Q: What does GGA-PBEsol give for Zn3MgGe4As8 [P1, no. 1] (remark: without LO-TO splitting)?
A: The maximum zone-center phonon frequency (no LO-TO splitting) is 310 cm^-1.

Q: What does HSE06+D3 give for C2H6Zn [P21/c] (at 0.5 GPa) (remark: without LO-TO splitting)?
A: The maximum zone-center phonon frequency (no LO-TO splitting) is 3129 cm^-1.

Task: estimate the PET-OMat-S (machine-learned potential) result for ZnZrSc2 [P4/mmm, no. 123] (remark: without LO-TO splitting).
Answer: maximum zone-center phonon frequency (no LO-TO splitting) 190 cm^-1

Task: estimate the rVV10 result for Sn2O3 [C2/m, no. 12] (-1% biaxial strain parallel to (001)) (remark: without LO-TO splitting).
Answer: maximum zone-center phonon frequency (no LO-TO splitting) 615 cm^-1

Q: What does r²SCAN give for Pb2C [I-4m2, no. 119] (remark: without LO-TO splitting)?
A: The maximum zone-center phonon frequency (no LO-TO splitting) is 527 cm^-1.

Task: estimate the PET-MAD-S 1.6 (machine-learned potential) result for RaLi4Sb2 [R-3m, no. 166] (-1% biaxial strain parallel to (0001)) (remark: without LO-TO splitting).
Answer: maximum zone-center phonon frequency (no LO-TO splitting) 372 cm^-1

Task: estimate the GGA-PBEsol result for Na2Te5 [C2/m, no. 12] (remark: without LO-TO splitting).
Answer: maximum zone-center phonon frequency (no LO-TO splitting) 145 cm^-1

Q: What does PET-OMAD-S (machine-learned potential) give for Cu2Te [P63/mmc, no. 194] (remark: without LO-TO splitting)?
A: The maximum zone-center phonon frequency (no LO-TO splitting) is 218 cm^-1.

Task: estimate the HISS result for BiSnPd4 [F-43m, no. 216] (in the unit cell of Ag4SnBi) (remark: without LO-TO splitting).
Answer: maximum zone-center phonon frequency (no LO-TO splitting) 194 cm^-1

Q: What does GGA-PBEsol give for Ga4N2AsSb [P3m1, no. 156] (remark: without LO-TO splitting)?
A: The maximum zone-center phonon frequency (no LO-TO splitting) is 670 cm^-1.

Task: estimate the r²SCAN result for TiZnF6 [Fm-3m, no. 225] ((001)-plane biaxial strain: +3%, cell clamped out of plane) (remark: without LO-TO splitting).
Answer: maximum zone-center phonon frequency (no LO-TO splitting) 635 cm^-1

Task: estimate the PET-OMat-S (machine-learned potential) result for ZrSc2N2 [Immm, no. 71] (remark: without LO-TO splitting).
Answer: maximum zone-center phonon frequency (no LO-TO splitting) 497 cm^-1